## non-crystalline In-Ga oxide of metal composition In:Ga = 1:1, O atom (bonded to 2 In and 1 Ga at 1.91 to 2.04 Å), non-defective cell, melt-quench realization 3
LAK on r2SCAN geometries results
remark: such values missed their lab check; a learned potential made the glass
quadrupole coupling C_Q of ¹⁷O: 3.58 MHz

## MoO₂Br₂* + B* → MoO₂Br* + BBr* on Mo(110) (23.2 B/nm² precoverage), cell cross-section 1.12 nm^2
rev-vdW-DF2 results
remark: this method missed its lab check on clean surfaces' barriers; only an estimate, as no saddle converged; it binds differently on the clean surface; the top lies below the separated reactants or products
energy of the transition state less that on the clean surface, both relative to the gas: 2.94 eV